Calculated properties

- AlMe3 adsorbed on bare C54-TiSi2(001), undissociated, 0.64 molecules/nm²: rev-vdW-DF2 (remark: not checked against measurements; the thin slab distorts; the surface is metastable, as it has a lower form; a bond of the surface opens) energy of adsorption from one-half of an isolated hexamethyldialuminum molecule -1.27 eV
- single Mo adatom on the Cu_0.75Ga_0.25 top layer of Cu(100): transition-state theory on PBEsol with r2SCAN+rVV10's prefactor (remark: not checked against measurements; the adatom is metastable, as it's lower once it enters or rearranges the surface; the added element's arrangement is assumed) adatom hop rate per path along the easy diffusion direction at 25 °C 58 s⁻¹, adatom hop rate per path along the easy diffusion direction at 100 °C 7900 s⁻¹, adatom hop rate per path along the easy diffusion direction at 250 °C 2.2e+06 s⁻¹, adatom hop rate per path along the easy diffusion direction at 400 °C 4.9e+07 s⁻¹
- anti-Th3P4-type La4Sb3, DFT-r2SCAN optimised crystal structure: HSE06 + Boltzmann transport with a constant mean free path (remark: the same calculation in r2SCAN missed its lab check; without dispersion, so weakly bound layers or chains may lie too far apart; the mean Hall coefficient's sign depends on the scattering that is assumed) low-field Hall coefficient R0 at T = 295 K -2.49 ×10⁻¹⁰ m³/C
- M-phase (P21/c) Hf0.5Zr0.5O2 (010) film with 6 layers of metal ions and vacuum on both sides, alternating Hf and Zr planes, 1 × (2 N substituted for 3 O) per 27 Å² cell on each surface: LDA on r2SCAN+rVV10 geometries (remark: not checked against measurements) E_surf (mean of both faces, relative to the crystal and free NH3 and H2O at 0 K) 5.1 J/m2, E_rel w.r.t. bulk monoclinic P21/c, NH3(g) and H2O(g) at 0 K 1414.5 meV per cation, reaction energy per 3 O replaced by 2 N in the bare film, consuming NH3 and releasing H2O (negative if favorable) 5.756 eV, absolute vacuum-level difference between the two surfaces 1.90 eV
- zircon-type HfSiO4, Nb on the Hf site: hybrid DFT (HSE06) (remark: less sure for a partly filled d or f shell; the host's gap may be too narrow; this method missed its lab check) charge-state transition level (+/0) referenced to the VBM 3.81 eV, charge-state transition level (+/0) under the CBM 3.41 eV, charge-state transition level (0/-) referenced to the VBM 5.51 eV, charge-state transition level (0/-) under the CBM 1.71 eV
- La2O3 [P-3m1], A-type structure, in tension along [10-10], other stresses relaxed: DFT (r2SCAN) tensile stress (true) at 1% extension 0.84 GPa, tensile stress (true) at 2.5% extension 1.99 GPa, tensile stress (true) at 5% extension 3.65 GPa, tensile stress (true) at 7.5% extension 5.13 GPa, tensile stress (true) at 10% extension 6.44 GPa, tensile stress (true) at 12.5% extension 7.73 GPa
- O vacancy complexed with added fluorine near the interface of a HfO2 film with its Si(001) substrate, 0.3 Å into the amorphous HfO2 from interface 1, the upper (001) face of Si against HfO2: hybrid DFT (HSE06) (remark: one site in one model; this method missed its lab check) isotropic hyperfine coupling constant A_iso of the 29Si nucleus with the most spin density, charge state 0 -210.5 MHz
- Pb_i in amorphous Al2O3, net charge +2, mean of per-cell minimum-energy sites: DFT (r2SCAN) (remark: a learned potential made the glass) QTAIM charge of Pb 1.38 e, net spin magnetization 0 μ_B
- (100) slab in vacuum with 8 cation layers cleaved from bulk rock-salt MgO (space group Fm-3m), 2×2 slab, coverage of 1 NH3 per 35 Å² on each face: one-shot HSE06 on r2SCAN+rVV10 orbitals and geometries (remark: not checked against measurements; sensitive to the arrangement of H; the k-mesh can miss a band edge) average ionization potential of the two surfaces 4.75 eV, electron affinity E_vac − EC (avg. of both sides) 0.79 eV, calculated electronic band gap (counting any surface states) 4.0 eV
- amorphous In-Ga-Zn oxide (In:Ga:Zn = 3:1:1), O atom (neighbours Ga at 1.94 Å (which has 4 O), In at 2.07 Å (4 O), In at 2.19 Å (6 O), In at 2.30 Å (6 O)), defect-free, quenched sample 2, 1 eV broadening, energy scale calibrated to ZnO's measured peak: LAK with a full core hole on r2SCAN geometries (remark: such values missed their lab check; a learned potential made the glass) E_onset (O K-edge, σ = 0.25 Mb) 532.05 eV, absorption-weighted mean photon energy ⟨E⟩ at the O K edge from 528 to 548 eV 538.32 eV, location of the 1st of 2 maxima in the O K-edge absorption cross-section 534.7 eV, E_peak (O K-edge XAS, 2nd of 2 peaks) 537.1 eV
- hydroxylated (-111) face of monoclinic-phase HfO2 bearing 2.3 terminal and 2.3 bridging OH groups per square nanometer, Ta atom (bonded to 5 Cl, and to O of the surface) of intact adsorbed TaCl5, coverage 0.76 × 10¹⁴ cm⁻²: r2SCAN on r2SCAN+rVV10 geometries (remark: a bond of the surface opens; less sure, as electrons probably drifted into a level that the hole pulls down) Bader charge on Ta in the core-hole state, including the charge of the hole 2.34 e, ΔN_Bader of the adsorbate (core-hole state minus ground state, overestimates charge transfer) 0.41
- reaction Ir(MeCp)(cod)* → Ir(cyclo[C(CH2)CHCHCHCH])(cod)* + H* on Ir(111) precovered with 1.2 (MeCp) per nm², 1.61 nm² cell, cod: 1,5-cyclooctadiene: r2SCAN+rVV10//rev-vdW-DF2 (remark: the same calculation in rev-vdW-DF2 missed its lab check on clean surfaces' barriers; any barrier to entering the layer is left out) transition-state energy referenced to the vapor-phase reactant -0.64 eV
- Y4PtGa12 [Im-3m], DFT-r2SCAN optimised crystal structure: LAK Fermi velocity averaged over the Fermi surface 7.10 ×10⁵ m/s
- Al(110) slab, initially bare, with Cl surface coverage of 2.2 atoms per square nanometre, reaction Cl(g) → Cl(surface), 0.90 nm² slab cell: RPBE//r2SCAN+rVV10 (remark: r2SCAN+rVV10 missed its lab check) cumulative average reaction energy up to this coverage, starting from zero -3.44 eV
- aqueous conversion of [Cu(C7H6N2)(H2O)2]⁺ (distorted T-shaped, singlet, ligand bound by 1 ring N, protonated at ring N) to [Cu(C7H6N2)(H2O)3]⁺ (tetrahedral, singlet, ligand bound by 1 ring N, protonated at ring N), balanced by liquid water; ligand, in any protonation state: benzimidazole: PBE0-D3(BJ)/SMD//B3LYP-D4 with no outer waters (remark: not checked against measurements) ΔG°(25 °C) 15.7 kJ mol⁻¹
- SrZn11 [I4_1/amd], DFT-r2SCAN optimised crystal structure: DFT (r2SCAN) areal ballistic conductance for transport normal to the (001) plane 0.273 ×10¹⁵ S/m², areal ballistic conductance for transport normal to the (100) plane 0.317 ×10¹⁵ S/m², areal ballistic conductance for transport normal to the (110) plane 0.311 ×10¹⁵ S/m², areal ballistic conductance for transport normal to the (101) plane 0.300 ×10¹⁵ S/m², areal ballistic conductance for transport normal to the (111) plane 0.309 ×10¹⁵ S/m²
- gas-phase reaction YCp3(NHMe2) → YCp3 + HNMe2: ωB97M(2)//PBE0-D3(BJ) (remark: not checked against measurements) bond dissociation enthalpy, ΔH_298 77.9 kJ mol⁻¹
- one Na atom on a free-standing 1H-MoS2 sheet with an isolated Mo vacancy: HSE06+rVV10 on r2SCAN+rVV10 geometries (remark: not checked against measurements; leaving the opening costs more) trans-sheet penetration energy barrier measured from the as-landed position 0.80 eV
- Rh [Fm-3m], Rh vacancy: r2SCAN + transition-state theory with r2SCAN vibrations (remark: this method missed its lab check on diffusion in compounds, but not in pure metals) log10 of the defect diffusion coefficient in cm²/s at 300 °C -17.4
- unpassivated silicon (100) in the p(2×2) tilted-dimer structure, N atom (bonded to 2 C, and to Si of the surface) of intact adsorbed pyridine, coverage 0.85 × 10¹⁴ cm⁻²: HSE06 ΔSCF on r2SCAN+rVV10 geometries (remark: less sure, as electrons probably drifted into a level that the hole pulls down) nitrogen 1s ionisation energy referred to the adsorbate-free surface's vacuum level after calibration against a single measured line 405.58 eV
- methylated amorphous SiO2 with 2.8 × 10¹⁴ Si-CH3/cm² and 1.4 × 10¹⁴ OH/cm² (SiOCH model), reaction O-H* + SiH3(NSi2H6) → O-SiH2(NSi2H6)* + H2, in-plane cell area 1.45 nm²: r2SCAN+rVV10 (remark: one patch of a glass that a learned potential made; the slab may have a lower form) Bader atomic charge of the O atom taking part in the reaction, at the transition state -1.56 e, Bader atomic charge of the Si atom taking part in the reaction, at the transition state 3.00 e
- Ru [Fm-3m], Ti on Ru's site at the intrinsic stacking fault on (111): r2SCAN (VASP) (remark: this method missed its lab check) change in fault energy per 1% of sites, estimated for a dilute random solid solution 1.5 mJ/m²
- amorphous In-Ga-Zn-O (In:Ga:Zn = 3:2:1), In atom (with a share of the trapped electrons; neighbours O at 2.27, 2.28, 2.51 and 2.64 Å; nearest metal In at 2.96 Å; 1.62 Å from the defect) at an O vacancy (charge 0; the missing O was bonded to 2 In and 1 Zn; nearest metals In at 1.6 Å, In at 2.3 Å, Ga at 2.8 Å, Zn at 2.9 Å and Ga at 3.4 Å): DFT (r2SCAN) (remark: not checked against measurements; a learned potential made the glass; with the core hole its sign may differ) initial-state indium 1s core-electron binding energy minus its mean value in the film without defects 0.83 eV, initial-state In 1s core-level binding energy shift relative to the same atom in the defect-free structure 0.33 eV
- ZnO, native O interstitial, charge 0, C1 but nearly Cs symmetry, local vibrational mode: the highest of 4, mainly a stretch of O-O: HSE06 at r2SCAN's lattice (remark: its lab check passed, but had no case like this) harmonic wavenumber 1043 1/cm
- 3R-MoS2 [R3m], Al in an interstitial position: G₀W₀@r2SCAN + r2SCAN+rVV10 relaxation energies (remark: a charge may not be stable; a lower state may be missing; an unsure finite-size correction; not converged with the cell's size; not checked against measurements) charge-state transition level (3+/2+) referenced to the VBM -0.06 eV
- [Cu(C6H4O2)(OH)(H2O)]- in aqueous media, square planar, doublet, ligand bound by 2 phenolic O; ligand, in any protonation state: catecholate: B3LYP-D4/C-PCM with 12 explicit outer waters mean bond length from Cu to the ligand's phenolic O 1.956 Å, mean Cu–OH bond distance 1.927 angstrom, average Cu–OH₂ bond length 2.021 angstrom, nHB donated to outer-shell waters 3, no. of H-bonds accepted from outer H₂O 6
- amorphous InGaZnO4 (cooled at 3 K/ps), O atom (bonded to 1 In and 2 Ga; to 2 In and 1 Ga without the defect; 2.90 Å from the defect) at an O vacancy holding one H (charge +1; as H on metal; the missing O was bonded to 1 Ga and 2 Zn; nearest metals Ga at 1.5 Å, Zn at 2.0 Å, Zn at 2.6 Å, Ga at 2.9 Å and Ga at 2.9 Å): DFT (r2SCAN) (remark: such values missed their lab check; a learned potential made the glass; includes a lasting rearrangement of the glass; the sign means little, as η is near 1) ¹⁷O quadrupole coupling constant (C_Q) -3.99 MHz, EFG asymmetry parameter η 0.94
- CH3 precursor or gas species adsorbed on hydroxylated anatase TiO2(001), terminal OH site density 4.7/nm², undissociated, 0.78 molecules/nm²: r2SCAN+rVV10 (remark: a self-trapped state could be lower; the gap nearly closes, so it's sensitive to the cell and method; the real surface's reconstruction is left out) shortest C_ads–O_surf bond distance 1.44 angstrom, maximum change in C–H bond length upon adsorption 0.012 angstrom
- gaseous VI, name: vanadium monoiodide: ωB97M-V//ωB97X-D3(BJ) (remark: not checked against measurements; not a one-electron transition, so may not be a spectrum's first strong band) first vertical ionization energy 7.34 eV
- Ga2O3 (amorphous), O atom (bonded to 3 Ga at 1.86 to 1.97 Å), undefected host, quenched structure no. 1: LAK on r2SCAN geometries (remark: such values missed their lab check; a learned potential made the glass) ¹⁷O quadrupole coupling constant (C_Q) 3.43 MHz
- gas-phase reaction SiI3N(C(CH3)(NCH(CH3)2))(CH(CH3)2) → CH3CH(CH3)NC(CH3)NC(CH3)CH3 + SiHI3: rev-vdW-DF2//PBE0-D3(BJ) (remark: the same calculation in ωB97M-V missed its lab check on main-group barriers) activation enthalpy of an individual reaction step at 298 K 172.6 kJ mol⁻¹
- Si0.5Ge0.5(100)-(2×1) slab with every dimer atom bonded to a single F, etch step F2(g) → F (on a further Si and a further Ge) + F (on its neighbour Ge), with the surface's Si-Ge parted (the first reaction of F2 near the Ge-Ge back bond of (*Ge)2(*SiF)GeF), 1.22 nm² slab cell: r2SCAN+rVV10 (remark: this method missed its lab check on barriers; another bond may react more easily; one random arrangement of the alloy) intrinsic barrier from the adsorbed state 0.05 eV, energy of the transition state relative to the isolated reactants -0.22 eV, activation barrier in the reverse direction 4.84 eV, overall activation energy, taken as the largest climb from any state to a later one 0.05 eV